Task: estimate the DFT-r2SCAN result for AlIn4Ir4B (C2/m, No. 12).
Answer: mass per unit volume 12.51 g/cm3, mean nearest-neighbor separation 2.394 angstrom, cell parameter a 6.669 angstrom, b 8.273 angstrom, c 6.676 angstrom and β angle of the conventional unit cell 114.1 deg

Q: What does DFT-PBEsol give for AgCuSc2 (P4/mmm, No. 123)?
A: The mass per unit volume is 6.004 g/cm3, the mean nearest-neighbor separation is 2.863 angstrom, the average distance from Ag to its 8 nearest neighbors is 2.863 angstrom and the average distance from Cu to its 8 nearest neighbors is 2.863 angstrom.

Task: estimate the DFT-r2SCAN result for W2VTiN4 (Amm2, No. 38).
Answer: mass per unit volume 11.31 g/cm3, mean nearest-neighbor separation 2.132 angstrom, cell parameter a 2.836 angstrom, b 5.514 angstrom, c 9.811 angstrom and mean bond length between the V site and its 6 nearest neighbours 2.136 angstrom

Q: What does DFT-r2SCAN give for Al6AgCuTa4 (C2/m, No. 12)?
A: The mass per unit volume is 9.227 g/cm3, the mean nearest-neighbor separation is 2.758 angstrom, the cell parameter a is 7.841 angstrom, the b is 7.849 angstrom, the c is 6.484 angstrom and the β angle of the conventional unit cell is 107.6 deg.

Q: What does DFT-HSE06 give for SnPb3Se3Te (R3m, No. 160)?
A: The mass per unit volume is 7.618 g/cm3, the mean nearest-neighbor separation is 3.061 angstrom, the cell parameter a is 4.394 angstrom, the c is 43.21 angstrom and the mean bond length between the Sn site and its 6 nearest neighbours is 3.040 angstrom.

Task: estimate the DFT-r2SCAN result for Al3Ru (Pmmn, No. 59).
Answer: mass per unit volume 5.040 g/cm3, mean nearest-neighbor separation 2.588 angstrom, cell parameter a 2.824 angstrom, b 3.868 angstrom, c 10.98 angstrom and mean bond length between the Ru site and its 12 nearest neighbours 2.717 angstrom

Q: What does DFT-r2SCAN give for CsNa2Sb (R3m)?
A: The mass per unit volume is 2.890 g/cm3, the mean nearest-neighbor separation is 3.268 angstrom, the cell parameter a is 5.406 angstrom, the c is 20.48 angstrom and the mean bond length between the Sb site and its 6 nearest neighbours is 3.172 angstrom.

Task: estimate the DFT-r2SCAN result for ScNaSTe (Cc, No. 9).
Answer: mass per unit volume 3.662 g/cm3, mean nearest-neighbor separation 2.683 angstrom, cell parameter a 8.513 angstrom, b 11.44 angstrom, c 5.740 angstrom and β angle of the conventional unit cell 132.4 deg

Task: estimate the DFT-r2SCAN result for Ca2Ag3AuIn2 (P-4m2).
Answer: mass per unit volume 8.059 g/cm3, mean nearest-neighbor separation 3.013 angstrom, cell parameter a 4.940 angstrom, c 7.010 angstrom, average distance from Ag to its 8 nearest neighbors 3.031 angstrom and average distance from Au to its 8 nearest neighbors 3.022 angstrom

Q: What does DFT-PBEsol give for Ag2W (Immm, No. 71)?
A: The mass per unit volume is 13.72 g/cm3, the mean nearest-neighbor separation is 2.670 angstrom, the cell parameter a is 2.670 angstrom, the b is 4.216 angstrom, the c is 8.590 angstrom and the mean bond length between the Ag site and its 12 nearest neighbours is 2.841 angstrom.

Task: estimate the DFT-PBEsol result for Sr2CuSn3 (Cm).
Answer: mass per unit volume 6.170 g/cm3, mean nearest-neighbor separation 2.876 angstrom, cell parameter a 11.67 angstrom, b 4.692 angstrom, c 7.728 angstrom and β angle of the conventional unit cell 130.8 deg

Q: What does DFT-r2SCAN give for Ga2InLuN4 (P3m1, No. 156)?
A: The mass per unit volume is 7.348 g/cm3, the mean nearest-neighbor separation is 2.020 angstrom, the cell parameter a is 3.391 angstrom, the c is 11.01 angstrom and the mean bond length between the Lu site and its 4 nearest neighbours is 2.149 angstrom.

Q: What does DFT-r2SCAN give for SnLi2O3 (Cmc21, No. 36)?
A: The mass per unit volume is 4.210 g/cm3, the mean nearest-neighbor separation is 1.940 angstrom, the cell parameter a is 9.972 angstrom, the b is 5.595 angstrom, the c is 5.106 angstrom and the mean bond length between the Sn site and its 4 nearest neighbours is 1.974 angstrom.
In the lab, SnLi2O3 (β, C2/c) shows a density of 4.98 g/cm³ (single crystal, X-ray density, X-ray diffraction).

Task: estimate the DFT-HSE06 result for SnGeO2 (P21, No. 4).
Answer: mass per unit volume 5.664 g/cm3, mean nearest-neighbor separation 1.975 angstrom, cell parameter a 5.107 angstrom, b 5.014 angstrom, c 5.119 angstrom and β angle of the conventional unit cell 92.47 deg

Task: estimate the DFT-HSE06 result for AlGaCu2Se3S (P1, No. 1).
Answer: mass per unit volume 4.827 g/cm3, mean nearest-neighbor separation 2.338 angstrom, cell parameter a 5.561 angstrom, b 5.579 angstrom, c 6.716 angstrom and average distance from Se to its 4 nearest neighbors 2.429 angstrom

Task: estimate the DFT-r2SCAN result for Sn2CdBeSb2As2 (Fmm2, No. 42).
Answer: mass per unit volume 5.558 g/cm3, mean nearest-neighbor separation 2.473 angstrom, cell parameter a 8.666 angstrom, b 8.676 angstrom, c 11.96 angstrom and average nearest-neighbor distance for arsenic atoms 2.280 angstrom